Within r2SCAN on HSE06 geometries, the C_O-V_O associate in monoclinic ZrO2 (charge -1, spin 1/2, on the O site with 4 Zr at a mean 2.21 Å and the O site with 3 Zr at a mean 2.09 Å, about C1 symmetry, nucleus: Zr with 7 O at 2.06 to 2.28 Å, 3.39 Å from the atom with the most spin) (remark: hardly checked against measurements for such a metal; the orbital term is left out, and may be large; the isotropic part lacks core polarization; in a test radical the isotropic part was over 25% off the all-electron value) is found to have a b(⁹¹Zr) (axial hf coupling, A∥ = a + 2b) of -0.43 MHz.